Calculated properties

wurtzite-type GaN with strontium substituted on 12.5% and zirconium on 12.5% of the cation sites, fully relaxed Ga36Sr6Zr6N48 supercell, one special quasi-random structure by r²SCAN (remark: not checked against measurements) => thickness-mode electromechanical coupling coefficient kt² 2.6 %
amorphous Si2N2O with 1.7 NH2, 3.4 OH and 3.4 NH per nm², reaction N-H* + MoF6 → N-MoF5* + HF, 1.18 nm² cell by optB88-vdW//r2SCAN+rVV10 (remark: r2SCAN+rVV10 missed its lab check on barriers; includes a surface proton's move; its edge-sharing tetrahedra may be unusually reactive; one patch of a glass that a learned potential made; the slab has a lower form) => activation barrier from the adsorbed state 1.15 eV
melt-quenched amorphous InGaZnO4 (quench rate 270 K/ps), Zn atom (neighbours O at 1.93, 2.03 and 2.06 Å; H at 1.72 Å; nearest metal Ga at 2.78 Å; 1.72 Å from the defect) at an O vacancy holding one H (charge -1; as H on metal; the missing O was bonded to 2 In and 2 Zn; nearest metals Zn at 1.9 Å, In at 2.0 Å, In at 2.5 Å, Zn at 2.8 Å and In at 3.5 Å) by HSE06 ΔSCF on r2SCAN geometries (remark: not checked against measurements; a learned potential made the glass; metals trap two of the electrons, and in HSE06 such forms are almost never as stable as charge +1; includes a lasting rearrangement of the glass; without the cell's charged background, about 0.2 eV higher per unit of positive charge) => Zn 2p BE shift vs. mean Zn BE of the defect-free film 0.68 eV
RuAl(110) slab, initially bare, with Cl surface coverage of 4.0 atoms per square nanometre, reaction 1/2 Cl2(g) → Cl(surface), 1.00 nm^2 surface supercell by RPBE//r2SCAN+rVV10 (remark: r2SCAN+rVV10 missed its lab check; r2SCAN+rVV10's magnetism here may be an artefact) => cumulative average reaction energy up to this coverage, starting from zero -1.80 eV, average reaction energy from 1.0 per nm² to this coverage -1.80 eV
reaction Mo(N(CH3)2)4(NH)* → Mo(N(CH3)2)4* + NH* on Mo/N-terminated β-Mo2N(001) by r2SCAN+rVV10//rev-vdW-DF2 (remark: this method puts whole depositions too far uphill; may include the slab's own magnetism) => surface reaction energy ΔE, each adsorbate in its own cell 0.15 eV
Mo [Im-3m, #229], freestanding 1.78 nm (110) film, slab of 8 atomic layers, ordered F adlayer (7.1 atoms/nm²) on the top surface by PBEsol on rescaled r2SCAN geometries (remark: not checked against measurements) => E_ads per F atom (vs. ½ F2, negative = exothermic, ZPE excluded) -4.06 eV
F atom elimination from CF3CHF upon gas-phase electron capture to leave the CF3CH⁻ anion, parent molecule: 1,2,2,2-tetrafluoroethyl radical by CCSD(T)//ωB97X-D3(BJ) (remark: not checked against measurements) => 0 K thermochemical threshold energy 3.15 eV
SiOCH, modeled as methylated amorphous SiO2 with 2.8 Si-CH3 and 1.4 OH per nm², reaction O-H* + HfCl4 → O-HfCl3* + HCl at a full inhibitor layer of acetic acid (bound by AcOH + OH* → C2H3O2* + H2O; 0.7 per nm²), 1.45 nm² surface unit cell, gas-phase pressure of 10 Pa by transition-state theory on rev-vdW-DF2//r2SCAN+rVV10 (remark: not checked against measurements; one patch of a glass that a learned potential made; the slab may have a lower form; with estimated vibrations) => Arrhenius activation energy referenced to the adsorbed state at 250 °C 1.23 eV, log10 of the first-order rate constant for reaction of the adsorbed species, in s⁻¹, at 250 °C 1.3, log10 of the reverse rate constant in s⁻¹ at 250 °C 9.6, EA (Arrhenius) for volatile product desorption at 250 °C 0.14 eV, log10 of the first-order rate constant for desorption of the gaseous product in s⁻¹ at 250 °C 12.6, log10 of the reactive sticking probability at 250 °C -7.4
Cu at the Σ9 (221)[1-10] symmetric tilt grain boundary in fcc Ir, one solute atom per 0.89 nm² by PBEsol (remark: only its sign in r2SCAN was checked against measurements) => change in ideal work of separation per segregant atom, Rice-Wang thermodynamic model, segregant at its most favourable site on either fracture surface (negative if embrittling) -0.68 eV
MoI4 [Cmc21, #36] by RPBE//rev-vdW-DF2 (remark: not checked against measurements; open d shells are described poorly without a U) => harmonic formation enthalpy at 298 K relative to solid Mo and gaseous I2 at 1 bar -0.106 eV/atom
ZrO2 in space group Pca2₁ (No. 29), (111) film, 0% biaxial strain, homogeneous switching with exchange of the polar and spacer layers by HSE06 on r2SCAN+rVV10 geometries (remark: not checked against measurements) => energy barrier for polarization reversal 41.2 meV per formula unit
the gas-phase ion-pair formation e⁻ + AlF3(C2H4) → AlF2(C2H4)⁺ + F⁻ + e⁻ by B2GP-PLYP-D3(BJ)//ωB97X-D3(BJ) (remark: not checked against measurements) => 0 K thermochemical threshold energy 10.25 eV
amorphous MoO3 with 4.1 OH/nm² (model of the native oxide on Mo), reaction O-H* + Ru(dmpd)2 → O-Ru(dmpd)* + Hdmpd (Ru(dmpd)2 = bis(2,4-dimethylpentadienyl)ruthenium), 1.46 nm² surface unit cell, gas-phase pressure of 10 Pa by transition-state theory on HSE06-D3(BJ)//r2SCAN+rVV10 (remark: r2SCAN+rVV10 missed its lab check on sticking probabilities; a structure isn't fully relaxed; an upper limit; from a constrained structure, not a true saddle; includes a surface proton's move; its electronic state is in doubt; one patch of a glass that a learned potential made; with estimated vibrations) => Arrhenius activation energy referenced to the adsorbed state at 250 °C 1.69 eV, log10 of the first-order rate constant for reaction of the adsorbed species, in s⁻¹, at 250 °C -3.7
Ni3Si [Pm-3m, #221], interstitial hydrogen, H2 partial pressure of 1 bar, provided no compound precipitates by PBEsol on rescaled r2SCAN geometries (remark: not checked against measurements) => common logarithm of the equilibrium H-to-host atom ratio in solid solution at 800 °C -2.6
neutral Zn atom interacting with a neutral Xe atom in vacuum, lowest-energy state found, with respect to the isolated atoms by scalar-relativistic PBE0 (remark: not checked against measurements) => interaction energy at a separation of 1.3 Å 51.26 eV, interaction energy at a separation of 1.4 Å 35.35 eV, interaction energy at a separation of 1.5 Å 24.68 eV, interaction energy at a separation of 1.6 Å 17.43 eV, interaction energy at a separation of 1.8 Å 8.989 eV, interaction energy at a separation of 2 Å 4.871 eV
Si-substituted HfO2 with the tetragonal P42/nmc structure and an Si cation fraction of 9.38%, fully relaxed Hf29Si3O64 supercell, one special quasi-random structure by r²SCAN (remark: the same calculation in r2SCAN+rVV10 missed its lab check; the tetragonal cell is distorted, and is tetragonal only on average) => mean static dielectric constant at fixed strain 30.8, ε_min^S (static, smallest principal value) 17.9, intermediate principal low-frequency dielectric constant at constant strain, ionic plus electronic 34.9, largest principal low-frequency dielectric constant, clamped (fixed strain) 39.7
gas-phase dissociation Si2Me6 → SiMe2(SiMe3) + CH3 by CCSD(T)//ωB97X-D3(BJ) (remark: not checked against measurements) => energy required to break the bond at T = 0 K 3.74 eV
W (110), bare, reaction EtOH → OEt* + H* (by O-H scission; EtOH = ethanol), 1.13 nm² surface unit cell, gas-phase pressure of 10 Pa by transition-state theory on r2SCAN+rVV10 (remark: this method missed its lab check on sticking probabilities) => log10 of the net rate per site in s⁻¹ at 150 °C, ignoring competing reactions 4.6, log10 of the net rate per site in s⁻¹ at 250 °C, ignoring competing reactions 4.5, log10 of the net rate per site in s⁻¹ at 350 °C, ignoring competing reactions 4.5, log10 of the net rate per site in s⁻¹ at 450 °C, ignoring competing reactions 4.5
cluster of 5 tungsten atoms on a bare (10-10)-oriented wurtzite ZnO substrate by r2SCAN+rVV10 (remark: this method missed its lab check; reactions weren't searched for, so a lower one may exist) => energy difference E(surface bonds broken) − E(lowest intact form) -1.84 eV
In-Zn-O in the amorphous phase (In:Zn at. ratio 1:3), In atom (bonded to 5 O at 2.12 to 2.20 Å), melt-quench model no. 3, without defects by r2SCAN with semicore states (remark: such values missed their lab check, which had only other elements; a learned potential made the glass) => QCC C_Q for In-115 -120 MHz
gaseous (tert-butylimido)tris(diethylamido)tantalum (Ta(NtBu)(NEt2)3), N atom (bonded to C and Ta), isolated-molecule calculation by RPBE ΔSCF on r2SCAN+rVV10 geometries (remark: its lab check passed, but lacked some of these elements) => N 1s binding energy (referenced to the vacuum level, calibrated to one measured line) 401.47 eV, ΔBE(N 1s) vs. gas-phase NH3 (reference N bonded to 3 H) -4.05 eV
In-Ga-O in the amorphous phase (In:Ga at. ratio 1:5), Ga atom (bonded to 6 O; 3.74 Å from the defect) at interstitial H (charge -1; as H on metal; nearest metals Ga at 1.7 Å, In at 2.0 Å, Ga at 3.1 Å, Ga at 3.2 Å and Ga at 3.2 Å) by LAK on r2SCAN geometries (remark: such values missed their lab check; a learned potential made the glass; usually not the lowest form at this charge; includes a lasting rearrangement of the glass) => C_Q (e²qQ/h) of ⁷¹Ga -8.2 MHz
single HF molecule on freestanding ML h-BN with one O-substituted nanopore (central N + 3 nearest neighbors removed, 6 edge atoms replaced), at the saddle point for passage through the sheet by r2SCAN+rVV10 => center-of-mass distance from the midplane of the sheet 0.02 angstrom, lateral distance of the center of mass from the defect center 0.04 angstrom, acute angle between the line from the molecule's F to its H and the sheet's normal 89 degrees, Bader net charge Q_mol on the molecule -0.03 e, closest H(molecule)···O(sheet) contact 1.84 angstrom, F-H bond length in the molecule 0.940 Å
aqueous cleavage of the Si-O bond of Si(CH(CH3)2)(OH)2-OSiH3 (a cluster model of a low-k film or a silane's monolayer) by acid hydrolysis with H3O⁺, 3 additional explicit water molecules, 1 M etchant, associative mechanism by ωB97M-V/C-PCM//B3LYP-D4 (remark: this method missed its lab check; the change with temperature is unreliable; probably too high, as the hydronium must stay beside the bond) => log10 of the reaction rate per bond in 1/s from the Eyring equation at 80 °C with 1 M etchant -3.3, log10 of the reaction rate per bond in 1/s from the Eyring equation at 160 °C with 1 M etchant -2.3
a-In-Ga-Zn-O (In:Ga:Zn = 2:1:2) containing an H_i defect, Δμ = 0 relative to ½H2, EF = CBM, sample 5 with 161 atoms by DD-PBE0 (remark: a learned potential made the glass; the activation energy is too high, to judge by measurements) => formation plus migration energy for long-range diffusion, from the lowest-energy site, charge state +1 0.48 eV
Ni_i (intralayer) in free-standing monolayer 1T-PtSe2 by dielectric-dependent range-separated hybrid r2SCAN (remark: such values missed their lab check) => (0/−) defect level above the top of the valence band 1.72 eV, (0/−) defect level below the bottom of the conduction band 0.75 eV, CTL (0/-1) w.r.t. vacuum -4.72 eV
Co2Si [Pnma, #62] by RPBE//rev-vdW-DF2 (remark: a lower electronic state may exist) => formation enthalpy -0.4 eV/atom [observed: formation enthalpy -115.4 kJ/mol]
Al(CH3)2Cl on Al-terminated θ-CuAl2(001) with 8.2 preadsorbed Cl atoms per nm², cell cross-section 1.46 nm^2 by rev-vdW-DF2 (remark: this method missed its lab check on clean surfaces; the surface itself rearranges; it binds differently on the clean surface) => ΔΔE_ads vs. clean surface (positive = weaker binding) 0.91 eV
aqueous conversion of Si(NH2)3(NHSiH3) and H3PO4 into NH3 and Si(NH2)2(NHSiH3)(OP(O)(OH)2), 1 molar in pure water, molecules treated as undissociated, explicit solvent omitted by PBE0-D3(BJ)/SMD//B3LYP-D4 (remark: checked against only a few measurements) => ΔG at 25 °C -80.9 kJ mol⁻¹
the aqueous reaction CH3C(O)OOH + SiH(OSiH3)3 → CH3COOH + Si(OH)(OSiH3)3, undissociated molecules at 1 mol/L in pure water, no explicit solvent by LC-ωPBE-D3(BJ)/SMD//B3LYP-D4 (remark: checked against only a few measurements) => ΔG at 25 °C -448.0 kJ mol⁻¹
clean Al(111) surface after uptake of 4.8 Br atoms/nm², reaction Br(g) → Br(surface), 0.83 nm^2 surface supercell by rev-vdW-DF2//r2SCAN+rVV10 (remark: r2SCAN+rVV10 missed its lab check; a rebuilt layer, which a real surface needn't reach) => cumulative average reaction energy up to this coverage, starting from zero -3.03 eV
dissociation of adsorbed CH3CH2OH into adsorbed CH3CH2O and H on Ni(111) by harmonic transition-state theory on rev-vdW-DF2 (remark: this method missed its lab check on barriers) => 200 °C forward rate constant, log10(k/s⁻¹) 5.8, 300 °C forward rate constant, log10(k/s⁻¹) 7.0, 400 °C forward rate constant, log10(k/s⁻¹) 7.9, lg(k_rev/s⁻¹) at 300 °C, site-normalised, unit coverages 1.6, log10 of the reaction probability per incident gas molecule at 300 °C -3.9